With PET-MAD (a learned potential), we obtain for the S-doped Cu Σ17(530) grain boundary (dopants at both the spacious and the tight substitutional site) a segregation energy per point defect of -0.87 eV and an excess free volume of 1.06 angstrom.

Calculations on a (10-13) grain boundary in Ru with S substituted at both the large- and small-volume sites (2× supercell) with r2SCAN meta-GGA yield a segregation energy per point defect of -0.63 eV, an excess free volume of 0.799 angstrom and an area-specific resistance of 0.6836 fΩ m².